Computed values

r2SCAN+D4 gives GeAs2Se4 (#166) a theoretical band gap Eg of an isolated single layer of 0.84 eV.
r2SCAN+rVV10 predicts that tetradymite-type Sb2Te2Se (R-3m) has a theoretical band gap Eg of an isolated single layer of 0.83 eV.
vdW-DF-cx predicts that rhombohedral Bi2Te3 (R-3m) has a theoretical band gap Eg of an isolated single layer of 1.05 eV.
r2SCAN+D4 predicts that α-bismuth triselenide has a theoretical band gap Eg of an isolated single layer of 1.22 eV.
vdW-DF3-opt2 predicts that Ga2SeS (#164) has a theoretical band gap Eg of an isolated single layer of 2.12 eV.